Q: What does PET-MAD-S 1.6 (machine-learned potential) give for Pd₂GeBi [Cm] ([100] axis strained uniaxially by +1%)?
A: The cell volume per atom is 20 Å^3/atom.

Task: estimate the MEAM (force field) result for TiCo [Pm3̄m].
Answer: cell volume per atom 12 Å^3/atom

Q: What does SCAN give for HfTiSe4 [P21/m] (remark: doubtful: it includes the strain energy of another functional's geometry)?
A: The heat of formation is -1.2 eV atom⁻¹.

Q: What does PBEsol give for NiVAs₂ [Pmn2₁] ([100] axis strained uniaxially by -1.6%)?
A: The cell volume per atom is 14 Å^3/atom.

Q: What does PBE give for SrAl₂Si₂ [P3̄m1]?
A: The cell volume per atom is 23 Å^3/atom.

Task: estimate the MACE-MPA-0 (machine-learned potential) result for IrCoAl4 [Cmmm] (+1.5% uniaxial strain along [100]).
Answer: E(ε) − E(0) 3.148 meV per atom and uniaxial stress σ (positive in tension) 4.160 GPa

Task: estimate the HSEsol result for Nb₂O₅ (diniobium pentoxide) [I4/mmm].
Answer: theoretical direct gap E_g,dir 2.299 eV
Experiment gives Nb2O5 (orthorhombic, Pbam) a band gap of 3.5 eV.

Q: What does r²SCAN give for In₂AlAs₃ [I4̄m2]?
A: The theoretical direct gap E_g,dir is 0.787 eV.